Task: estimate the G0W0@r2SCAN + r2SCAN relaxation energies result for interstitial As in zinc-blende GaP [F-43m] (remark: a lower state may be missing; a charge may not be stable; the guest may have taken a host atom's site; not converged with the cell's size; not checked against measurements).
Answer: transition level above valence band (+2/+1) 0.15 eV

Q: What does G0W0@r2SCAN + r2SCAN relaxation energies give for a tantalum interstitial in monoclinic boron carbide [Cm] (remark: a lower state may be missing; spin-orbit coupling matters here, and is left out; less sure for a partly filled d or f shell; an unsure finite-size correction; the host's gap may be too narrow; not converged with the cell's size; not checked against measurements)?
A: The transition level above valence band (+3/+1) is 0.93 eV.

Task: estimate the r2SCAN with HSE06 band edges result for zirconium-site phosphorus in tetragonal zirconia (remark: the host's gap may be too narrow; this method missed its lab check).
Answer: transition level above valence band (+1/-1) 4.55 eV and transition level below conduction band (+1/-1) 1.16 eV

Q: What does HSE06 give for N interstitial within a freestanding 2H-MoSe₂ monolayer (remark: the same atoms are lower as another defect; such values missed their lab check)?
A: The transition level above valence band (+1/0) is 0.32 eV, the transition level below conduction band (+1/0) is 1.65 eV and the transition level relative to the vacuum level (+1/0) is -5.40 eV.